According to PBE, K2CdSe2O6 [R-3m] (+1% biaxial strain in the (0001) plane) has an E(ε) − E(0) of 1.009 meV atom⁻¹ and an avg. in-plane stress (+ = tension) of 1.130 GPa. At the PBEsol level, Dy₂Hf₂O₇ pyrochlore (+0.5% [110] uniaxial strain) (remark: doubtful) shows an E(ε) − E(0) of -11.99 meV atom⁻¹.